Sr2Y2O4IBr [P4mm], m/n superlattice, m = 1, n = 1; HSE06 hybrid DFT; mass per unit volume 4.675 g cm⁻³; average nearest-neighbor distance ⟨dNN⟩ 2.518 Å; cell parameter a 4.074 Å; cell length c 13.35 Å; mean I–neighbor distance (22 nearest neighbors) 3.947 Å; mean Br–neighbor distance (22 nearest neighbors) 3.858 Å
TaTiNbMo3 [P2/m], m/n superlattice, m = 1, n = 1; r2SCAN meta-GGA; mass per unit volume 10.24 g cm⁻³; average nearest-neighbor distance ⟨dNN⟩ 2.730 Å; cell parameter a 6.465 Å; b-axis length 3.197 Å; cell length c 10.04 Å; conventional-cell β 107.6 deg
CaHgGe [P63/mmc]; r2SCAN meta-GGA; mass per unit volume 7.107 g cm⁻³; average nearest-neighbor distance ⟨dNN⟩ 2.854 Å; cell parameter a 4.531 Å; cell length c 8.235 Å; mean Ca–neighbor distance (12 nearest neighbors) 3.329 Å
YBiIn2O6 [P-6m2], m/n superlattice, m = 2, n = 2; r2SCAN meta-GGA; mass per unit volume 7.029 g cm⁻³; average nearest-neighbor distance ⟨dNN⟩ 2.164 Å; cell parameter a 3.676 Å; cell length c 25.17 Å; mean Y–neighbor distance (6 nearest neighbors) 2.326 Å; mean Bi–neighbor distance (6 nearest neighbors) 2.396 Å
Zn2GaMg [C2/m]; r2SCAN meta-GGA; mass per unit volume 5.642 g cm⁻³; average nearest-neighbor distance ⟨dNN⟩ 2.760 Å; cell parameter a 9.158 Å; b-axis length 2.986 Å; cell length c 4.900 Å; conventional-cell β 99.04 deg
LiLaCu2P2 [P-3m1]; r2SCAN meta-GGA; mass per unit volume 5.731 g cm⁻³; average nearest-neighbor distance ⟨dNN⟩ 2.516 Å; cell parameter a 4.043 Å; cell length c 6.856 Å; mean La–neighbor distance (14 nearest neighbors) 3.205 Å
Sc2Pt2Pd2ZnCd [P-4m2], m/n superlattice, m = 2, n = 2; r2SCAN meta-GGA; mass per unit volume 11.02 g cm⁻³; average nearest-neighbor distance ⟨dNN⟩ 2.788 Å; cell parameter a 4.202 Å; cell length c 14.86 Å; mean Zn–neighbor distance (12 nearest neighbors) 2.829 Å; mean Cd–neighbor distance (12 nearest neighbors) 2.892 Å
W2IrPt [Pmm2], m/n superlattice, m = 1, n = 1; r2SCAN meta-GGA; mass per unit volume 20.75 g cm⁻³; average nearest-neighbor distance ⟨dNN⟩ 2.743 Å; cell parameter a 2.757 Å; b-axis length 4.472 Å; cell length c 4.899 Å; mean Pt–neighbor distance (12 nearest neighbors) 2.776 Å